Calculated properties

Formula & Symmetry & System & measured & Functional & Remark & Result \\
\hline
ZnGaGeN3 & Pna21 & - & - & DFT (r2SCAN) & - & magnetization M 0.00 μB/atom \\
hafnium mononitride & R$\bar{3}$m, no. 166 & (01$\bar{1}$8) surface plane & HfN (Fm-3m): work function 3.7 eV & DFT (r2SCAN) & - & work function φ 2.79 eV \\
(H$_{3}$O)LiSO$_{4}$ & Pna2$_{1}$, no. 33 & - & - & DFT (r2SCAN) & - & V/N 9.9 Å^3/atom \\
SrCo$_{2}$GeO$_{6}$ & P$\bar{1}$, no. 2 & - & - & r2SCAN+U & - & E$_{form}$ -1.87 eV per atom \\
LiMg$_{2}$NiO$_{4}$ & C2/m, no. 12 & - & - & r2SCAN+U & - & E$_{form}$ -2.29 eV per atom \\
BaNdCuO2(BO3) & P4bm & - & - & DFT (r2SCAN) & 4f moments left out & maximum local magnetic moment 0.51 Bohr magnetons; magnetisation μ$_{0M}$ 0.00 T; energy of the lowest non-ferromagnetic order relative to the ferromagnetic state -79 meV per magnetic atom \\
VMo$_{2}$N$_{4}$ & Pm, no. 6 & - & - & DFT (r2SCAN) & - & mass density 6.90 g/cc; E$_{coh}$ per atom 5.79 eV per atom; total DOS at the Fermi energy 0.07 per eV per atom \\
LiTi$_{2}$Co$_{2}$Rh$_{4}$Sn$_{3}$ & P$\bar{3}$m1, no. 164 & double counting: fixed, bands: pbesol, kelvin: 300 & - & PBEsol+DMFT at 300 K with a fixed double counting, paramagnetic & - & paramagnetic DMFT band gap 0.0 eV; mass renormalisation factor within DMFT 2.66; Sommerfeld coefficient γ per formula unit from DMFT 115.4 mJ/(mol K²); largest long-time local moment (z component, paramagnetic DMFT) 0.64 Bohr magnetons; largest single-axis instantaneous local moment from dynamical mean-field theory 1.56 Bohr magnetons \\